Computed values

| crystal | symmetry | case | method | electron affinity (EA) [eV] |
|---|---|---|---|---|
| ordered Sb2Se1.5Te1.5 | C2/m | 2D form, 1-layer slab | HSE06+D3(BJ) | 4.46 |